{"compound": "RuGe2", "space_group": "C2/m", "method": "r2SCAN meta-GGA", "mean Bader effective charge Q_B of Ru [e]": -0.46, "mean Bader effective charge Q_B of Ge [e]": 0.23}
{"compound": "Y3Ag4Zn2", "space_group": "Amm2", "method": "r2SCAN meta-GGA", "mean Bader effective charge Q_B of Y [e]": 1.68, "mean Bader effective charge Q_B of Ag [e]": -1.08, "mean Bader effective charge Q_B of Zn [e]": -0.36}
{"compound": "Mn2RuTe6", "space_group": "P-31m", "method": "r2SCAN+rVV10", "mean Bader effective charge Q_B of Mn [e]": 0.81, "mean Bader effective charge Q_B of Ru [e]": -0.01, "mean Bader effective charge Q_B of Te [e]": -0.27}
{"compound": "FePd9Al2", "space_group": "P4/mmm", "method": "r2SCAN meta-GGA", "mean Bader effective charge Q_B of Fe [e]": 0.85, "mean Bader effective charge Q_B of Pd [e]": -0.48, "mean Bader effective charge Q_B of Al [e]": 1.74}
{"compound": "Ca3NiPd6Pt2", "space_group": "R-3m", "method": "r2SCAN meta-GGA", "mean Bader effective charge Q_B of Ca [e]": 1.40, "mean Bader effective charge Q_B of Ni [e]": -0.10, "mean Bader effective charge Q_B of Pd [e]": -0.49, "mean Bader effective charge Q_B of Pt [e]": -0.57}
{"compound": "Na3Ag5Br8", "space_group": "R-3m", "method": "r2SCAN+rVV10", "mean Bader effective charge Q_B of Na [e]": 0.87, "mean Bader effective charge Q_B of Ag [e]": 0.53, "mean Bader effective charge Q_B of Br [e]": -0.66}
{"compound": "HfIrPt2", "space_group": "P4/mmm", "method": "r2SCAN meta-GGA", "mean Bader effective charge Q_B of Hf [e]": 1.96, "mean Bader effective charge Q_B of Ir [e]": -0.62, "mean Bader effective charge Q_B of Pt [e]": -0.67}
{"compound": "Fe2Pd5Cu", "space_group": "I4/mmm", "method": "r2SCAN meta-GGA", "mean Bader effective charge Q_B of Fe [e]": 0.82, "mean Bader effective charge Q_B of Pd [e]": -0.35, "mean Bader effective charge Q_B of Cu [e]": 0.13}
{"compound": "Li2Tl(CO3)(PO4)", "space_group": "P2_1/m", "method": "r2SCAN meta-GGA", "mean Bader effective charge Q_B of Li [e]": 0.92, "mean Bader effective charge Q_B of Tl [e]": 1.74, "mean Bader effective charge Q_B of C [e]": 2.35, "mean Bader effective charge Q_B of P [e]": 3.87, "mean Bader effective charge Q_B of O [e]": -1.40}
{"compound": "SrNb3Se6", "space_group": "P6_3/mcm", "method": "r2SCAN+rVV10", "mean Bader effective charge Q_B of Sr [e]": 1.53, "mean Bader effective charge Q_B of Nb [e]": 1.43, "mean Bader effective charge Q_B of Se [e]": -0.97}
{"compound": "BaNiSb2", "space_group": "Fmm2", "method": "r2SCAN+rVV10", "mean Bader effective charge Q_B of Ba [e]": 1.26, "mean Bader effective charge Q_B of Ni [e]": -0.22, "mean Bader effective charge Q_B of Sb [e]": -0.52}
{"compound": "V2Co3Si", "space_group": "P6_3/mmc", "method": "r2SCAN meta-GGA", "mean Bader effective charge Q_B of V [e]": 1.03, "mean Bader effective charge Q_B of Co [e]": -0.68, "mean Bader effective charge Q_B of Si [e]": -0.01}
{"compound": "Y2CoMnO6", "space_group": "P2_1/c", "method": "r2SCAN+U", "mean Bader effective charge Q_B of Y [e]": 2.25, "mean Bader effective charge Q_B of Co [e]": 1.40, "mean Bader effective charge Q_B of Mn [e]": 1.97, "mean Bader effective charge Q_B of O [e]": -1.31}
{"compound": "Mg2In2Sn3", "space_group": "Cmmm", "method": "r2SCAN meta-GGA", "mean Bader effective charge Q_B of Mg [e]": 1.42, "mean Bader effective charge Q_B of In [e]": -0.70, "mean Bader effective charge Q_B of Sn [e]": -0.48}
{"compound": "Y2Cu4ZnSi3", "space_group": "P-4m2", "method": "r2SCAN meta-GGA", "mean Bader effective charge Q_B of Y [e]": 1.73, "mean Bader effective charge Q_B of Cu [e]": -0.53, "mean Bader effective charge Q_B of Zn [e]": 0.00, "mean Bader effective charge Q_B of Si [e]": -0.45}
{"compound": "CrV2O6", "space_group": "C2", "method": "r2SCAN+U", "mean Bader effective charge Q_B of Cr [e]": 1.93, "mean Bader effective charge Q_B of V [e]": 2.24, "mean Bader effective charge Q_B of O [e]": -1.07}
{"compound": "pyrite-type MnTe2", "space_group": "Pa-3", "method": "r2SCAN+rVV10", "mean Bader effective charge Q_B of Mn [e]": 0.98, "mean Bader effective charge Q_B of Te [e]": -0.49}
{"compound": "RbLaTeSe", "space_group": "R3m", "method": "r2SCAN+rVV10", "mean Bader effective charge Q_B of Rb [e]": 0.78, "mean Bader effective charge Q_B of La [e]": 1.81, "mean Bader effective charge Q_B of Te [e]": -1.26, "mean Bader effective charge Q_B of Se [e]": -1.34}
{"compound": "SrZnIrO5", "space_group": "C2/c", "method": "r2SCAN meta-GGA", "mean Bader effective charge Q_B of Sr [e]": 1.67, "mean Bader effective charge Q_B of Zn [e]": 1.35, "mean Bader effective charge Q_B of Ir [e]": 2.32, "mean Bader effective charge Q_B of O [e]": -1.07}
{"compound": "TlCaLaBr6", "space_group": "P-31c", "method": "r2SCAN+rVV10", "mean Bader effective charge Q_B of Tl [e]": 0.73, "mean Bader effective charge Q_B of Ca [e]": 1.56, "mean Bader effective charge Q_B of La [e]": 2.02, "mean Bader effective charge Q_B of Br [e]": -0.72}
{"compound": "La3N2", "space_group": "P-3m1", "method": "r2SCAN+rVV10", "mean Bader effective charge Q_B of La [e]": 1.27, "mean Bader effective charge Q_B of N [e]": -1.82}
{"compound": "CaCuIn", "space_group": "P-62m", "method": "r2SCAN meta-GGA", "mean Bader effective charge Q_B of Ca [e]": 1.34, "mean Bader effective charge Q_B of Cu [e]": -0.88, "mean Bader effective charge Q_B of In [e]": -0.46}
{"compound": "Tl9SmTe6", "space_group": "I4/m", "method": "r2SCAN+rVV10", "mean Bader effective charge Q_B of Tl [e]": 0.39, "mean Bader effective charge Q_B of Sm [e]": 1.73, "mean Bader effective charge Q_B of Te [e]": -0.88}
{"compound": "LaMgRh4", "space_group": "F-43m", "method": "r2SCAN meta-GGA", "mean Bader effective charge Q_B of La [e]": 1.42, "mean Bader effective charge Q_B of Mg [e]": 1.58, "mean Bader effective charge Q_B of Rh [e]": -0.75}